First-principles data

With rev-vdW-DF2, we obtain for adsorbed Mo(CO)5 on Mo(321) (remark: this method missed its lab check) a formation energy relative to Mo(s), CH4(g), H2O(g) and H2(g) of 4.45 eV.
Calculations on the reaction Sc(cyclo[CCHCHCHCH])* → Sc* + cyclo[CCHCHCHCH]* on Al/Sc-terminated Al3Sc(111) precovered with 10.3 N per nm² (A = 1.16 nm²) with RPBE//rev-vdW-DF2 (remark: the surface itself rearranges; the barrier may be far too high, as the path may not begin at the reactant's lowest pose; the saddle has no imaginary mode on a rigid slab; the layer rearranges into a higher form than its reference, and a lower one may exist; may include a further rebuilding of the surface) yield an activation barrier for the back reaction starting from separately adsorbed products of 0.89 eV.
Calculations on the gas-phase reaction MoCl5 + SiH(OSiH3)3 → Mo(Si(OSiH3)3)Cl4 + HCl (second reactant: a molecular model of a hydride; surface modeled: silica) with transition-state theory with Eckart tunneling on PBE0-D3(BJ)//ωB97X-D3(BJ) (remark: not checked against measurements; another of the model's groups binds in the highest saddle, which may lie too low) yield a log₁₀ of the second-order rate constant (cm³ molecule⁻¹ s⁻¹) in the infinite-pressure limit at 100 °C of -24.3, a log₁₀ of the second-order rate constant (cm³ molecule⁻¹ s⁻¹) in the infinite-pressure limit at 200 °C of -22.6, a log₁₀ of the second-order rate constant (cm³ molecule⁻¹ s⁻¹) in the infinite-pressure limit at 300 °C of -21.4 and a log₁₀ of the second-order rate constant (cm³ molecule⁻¹ s⁻¹) in the infinite-pressure limit at 400 °C of -20.5.
With r2SCAN+rVV10, we obtain for a 3-layer stack of MoSi2N4 in AbBcBbA BaAcAaB AbBcBbA stacking (anion positions in capital letters, lowest atomic plane first) a vertical distance between the adjacent surface atomic planes of layers 1 and 2, counted from the bottom of 2.897 Å and a vertical distance between the adjacent surface atomic planes of layers 2 and 3, counted from the bottom of 2.897 Å.
With ωB97M-V/C-PCM//B3LYP-D4 with no outer waters, we obtain for the inner-sphere complexation of [CoF(H2O)5]²⁺ with F⁻ in water to give [CoF2(H2O)4]⁺ and H2O (remark: the same calculation in ωB97M-V/SMD missed its lab check) a decadic logarithm of the complexation constant at 25 °C of 24.0.
Calculations on the reaction RhF6(g) + 3/2 SiH4(g) → Rh(s) + 3/2 SiF4(g) + 3 H2(g) with rev-vdW-DF2 (remark: this method missed its lab check, putting depositions too far uphill) yield a ΔE_elec of reaction of -15.02 eV, a reaction free energy at 200 °C with each gas at 1 bar of -16.08 eV, a reaction free energy at 300 °C with each gas at 1 bar of -16.29 eV and a reaction free energy at 400 °C with each gas at 1 bar of -16.51 eV.
With r²SCAN, we obtain for Be on In's site at the In core of the 30° Shockley partial in InP in F-43m (Burgers vector 1/6⟨112⟩, line along ⟨110⟩, glide plane (111), core structure: glide set, with its core atoms paired along the line, one defect per 16.7 Å of line) (remark: this method missed its lab check in Si; includes the potential of a charged line, which depends on the cell) a defect–dislocation binding energy at EF = EV + 0.56 eV, positive for attraction of 0.95 eV and a defect–dislocation binding energy at EF = EV + 1.01 eV, positive for attraction of 0.05 eV.
With RPBE, we obtain for a 4-atom Ta cluster on Co(0001) (unreacted with the surface) (remark: the same calculation in r2SCAN+rVV10 missed its lab check) an energy of the heaped or upright form less the flat-lying form of 0.74 eV.
Calculations on the gas-phase reaction Al(iPr-amd)(C2H5)2 → Al(CH3CH(CH3)NC(CH2)NCH(CH3)CH3)(C2H5) + C2H6 (iPr-amd: N,N'-diisopropylacetamidinate) with r2SCAN+rVV10//PBE0-D3(BJ) (remark: not checked against measurements) yield an enthalpy change for the reaction at 298 K of 138.3 kJ mol⁻¹.
With r2SCAN+rVV10, we obtain for the reaction Si-CH3 + H2S → Si-SH + CH4 of one molecule with one Si-CH3 bond in organosilicate glass (SiCOH) with CH3/Si = 2/3 (Si27C18O45H54 model) (minimum over the sampled bonds of this type) (remark: barely checked against measurements; the glass is a bond-switching model; probably about 0.2 eV too low, to judge by coupled cluster on molecules) a reaction barrier measured from the free molecule and the empty glass of 1.97 eV.
With RPBE on r2SCAN geometries, we obtain for Co impurity in cubic ZrN in No. 225 (element-rich limits at μi = μi(pure element) or where a vacancy formation energy reaches zero, other compounds neglected) (remark: the same calculation in r2SCAN missed its lab check) an equilibrium activation energy for diffusion by the Zr vacancy mechanism, relative to its most stable site (Zr-rich limit) of 5.84 eV, an activation energy for N-vacancy-mediated diffusion at equilibrium under Zr-rich conditions, referenced to the most stable site of 2.67 eV, an activation energy for Zr-vacancy-mediated diffusion at equilibrium under N-rich conditions, referenced to the most stable site of 2.41 eV and an equilibrium activation energy for diffusion by the N vacancy mechanism, relative to its most stable site (N-rich limit) of 7.12 eV.
With HSE06 on r2SCAN geometries, we obtain for an O atom (neighbours Ga at 1.86 Å (which has 4 O), Zn at 1.92 Å (4 O), In at 2.22 Å (4 O); 2.57 Å from the defect) at an O vacancy holding one H (charge 0; as H on metal; the missing O was bonded to 2 In and 2 Zn; nearest metals Zn at 1.7 Å, Zn at 1.7 Å, In at 2.7 Å, Ga at 3.0 Å and In at 3.2 Å) in amorphous InGaZnO4 (cooled at 270 K/ps) (remark: not checked against measurements; a learned potential made the glass; the structure isn't a minimum in HSE06; it may ionize in a larger cell; this form is never the stable one in HSE06) an isotropic ¹⁷O hyperfine constant a_iso of -56.7 MHz, a smallest-magnitude principal value of the ¹⁷O hyperfine tensor of -43.3 MHz, an intermediate-magnitude principal value of the ¹⁷O hyperfine tensor of -43.5 MHz and a largest-magnitude principal component of the oxygen-17 hyperfine interaction of -83.3 MHz.